First-principles data

We ran DFT (r2SCAN) on the point defect Ni(Au) in lanthanum gold zinc germanide (LaAuZn2Ge) (space group I4mm) (substituted fraction x = 1/5) and found that its substitution energy is 0.62 eV.